First-principles data

DD-PBE0 on HSE06 geometries predicts that hafnium-site silicon adjacent to hafnium-site zirconium (SiHf–ZrHf) in baddeleyite-type hafnium dioxide (charge +1, spin 1/2, about C1 symmetry, nucleus: Hf with 7 O at 2.02 to 2.27 Å, 2.15 Å from the atom with the most spin) has a Voronoi atomic spin population ρ of -0.002 electrons.

HSE predicts that Cr on Si's site in Si2N2O in Cmc21 (charge -2, spin 2, about C1 symmetry, nucleus: Si with 1 O at 1.64 Å and 3 N at 1.65 to 1.74 Å, 2.97 Å from the atom with the most spin) has a Voronoi atomic spin population ρ of 0.014 electrons, an integrated s spin density inside the atomic PAW sphere of 0.002 electrons, a PAW-sphere p spin population of the atom of 0.004 electrons and an atomic d spin population ρ_d (PAW sphere) of 0.003 electrons.

PBEsol on HSE06 geometries gives the vanadium interstitial in germanium (at the measured lattice, charge +1, spin 2, about Td symmetry, nucleus: Ge with 4 Ge at 2.45 Å, 6.33 Å from the atom with the most spin, mean of 24 alike) (remark: not a gapped ground state in this method) a Voronoi atomic spin population ρ of 0.006 electrons.

HSE predicts that Pd on Ga's site in wurtzite GaN in P63mc (charge 0, spin 3/2, about C3v symmetry, nucleus: Ga with 4 N at 1.93 to 1.95 Å, 3.2 Å from the atom with the most spin, mean of 3 alike) has a Voronoi atomic spin population ρ of 0.004 electrons, an integrated s spin density inside the atomic PAW sphere of -0.001 electrons and an atomic d spin population ρ_d (PAW sphere) of 0.005 electrons.

DD-PBE0 on HSE06 geometries predicts that zirconium-site gold (AuZr) in monoclinic zirconium oxide in P21/c (charge -2, spin 1/2, about C1 symmetry, nucleus: Zr with 7 O at 2.00 to 2.28 Å, 3.67 Å from the atom with the most spin) has a Voronoi atomic spin population ρ of 0.007 electrons.

PBEsol on HSE06 geometries gives a silicon antisite on the carbon site adjacent to silicon-site titanium (SiC–TiSi) in 4H-carborundum in P63mc (4H polytype, charge -1, spin 1/2, on the quasi-cubic site of C and the quasi-cubic site of Si, about Cs symmetry, nucleus: Si with 3 C at 1.88 to 1.89 Å and 1 Si at 2.17 Å, 3.82 Å from the atom with the most spin, mean of 2 alike) a Voronoi atomic spin population ρ of 0.008 electrons.

PBEsol on HSE06 geometries predicts that aluminum-site magnesium adjacent to aluminum-site silicon (MgAl–SiAl) in α-aluminium oxide in R-3c (charge -1, spin 1/2, about C1 symmetry, nucleus: Si with 3 O at 1.69 to 1.74 Å, part of the defect and with the most spin) (remark: this charge is never the stable one) has a Voronoi atomic spin population ρ of 0.464 electrons.

DD-PBE0 on HSE06 geometries gives gallium-site copper (CuGa) in gallium(III) phosphide (charge -1, spin 1/2, about C1 symmetry, nucleus: P with 4 Ga at 2.36 to 2.39 Å, 5.93 Å from the atom with the most spin) a Voronoi atomic spin population ρ of 0.033 electrons.

PBEsol on HSE06 geometries predicts that a substitutional gold dopant adjacent to a substitutional antimony dopant (AuSi–SbSi) in elemental silicon (charge -1, spin 1/2, about Cs symmetry, nucleus: Au with 3 Si at 2.35 to 2.37 Å and 1 Sb at 2.64 Å, part of the defect and with the most spin) has a Voronoi atomic spin population ρ of 0.155 electrons.

DD-PBE0 on HSE06 geometries gives an indium antisite on the phosphorus site (InP) in indium(III) phosphide (charge 0, spin 1, about C3v symmetry, nucleus: In with 4 P at 2.55 to 2.56 Å, 6.48 Å from the atom with the most spin, mean of 6 alike) a Voronoi atomic spin population ρ of 0.014 electrons.

PBEsol on HSE06 geometries predicts that Hf on Al's site next to interstitial H in wurtzite AlN in P63mc (charge +1, spin 1/2, about Cs symmetry, nucleus: Hf with 5 N at 2.03 to 2.92 Å and 1 H at 2.08 Å, part of the defect, 2.08 Å from the atom with the most spin) (remark: this charge is never the stable one) has a Voronoi atomic spin population ρ of 0.023 electrons.

r2SCAN on HSE06 geometries gives oxygen-site carbon adjacent to hafnium-site scandium (CO–ScHf) in ordered Hf0.5Zr0.5O2 in Pc (polar orthorhombic phase, Hf and Zr in alternate (001) planes, charge +2, spin 1/2, on the O site with 1 Hf and 2 Zr at a mean 2.11 Å, about C1 symmetry, nucleus: Sc with 6 O at 2.04 to 2.17 Å and 1 C at 2.26 Å, part of the defect, 2.26 Å from the atom with the most spin) a Voronoi atomic spin population ρ of 0.083 electrons.

r2SCAN on HSE06 geometries gives magnesium-site sodium (NaMg) in magnesia (charge 0, spin 1/2, about Cs symmetry, nucleus: O with 5 Mg at 2.02 to 2.12 Å and 1 Na at 2.21 Å, 3.09 Å from the atom with the most spin) (remark: HSE06, which gave the structure, may spread the hole too far; its structure isn't quite that of the measured centre) a Voronoi atomic spin population ρ of 0.049 electrons.

DD-PBE0 on HSE06 geometries gives Fe on Y's site in cubic Y2O3 in Ia-3 (charge -2, spin 3/2, on the Y site with 6 O at a mean 2.28 Å, about C1 symmetry, nucleus: Y with 6 O at 2.25 to 2.36 Å, 3.2 Å from the atom with the most spin, mean of 2 alike) a Voronoi atomic spin population ρ of -0.070 electrons.

PBEsol on HSE06 geometries predicts that a K dopant on a Zn site in B4 zinc oxide (charge 0, spin 1/2, about Cs symmetry, nucleus: Zn with 4 O at 1.96 to 1.99 Å, 3.34 Å from the atom with the most spin, mean of 2 alike) (remark: another electronic state than HSE06's) has a Voronoi atomic spin population ρ of 0.002 electrons.

HSE gives boron-site silicon adjacent to boron-site silicon (SiB–SiB) in h-boron nitride in P63/mmc (at the measured lattice, charge +1, spin 1/2, about C1 symmetry, nucleus: Si with 3 N at 1.69 to 1.71 Å, part of the defect and with the most spin) a Voronoi atomic spin population ρ of 0.597 electrons, an integrated s spin density inside the atomic PAW sphere of 0.096 electrons, a PAW-sphere p spin population of the atom of 0.177 electrons and an atomic d spin population ρ_d (PAW sphere) of 0.013 electrons.